Calculated properties

compound	symmetry	system	method	AMSET input longitudinal modulus [GPa]
Cd3BeS4	Pmn21	temperature: 900, bands: hse06, carriers: holes, doping: 19	strained cells' stresses (r2SCAN+rVV10)	102
LaVN3	P1	-	strained cells' stresses (r2SCAN)	223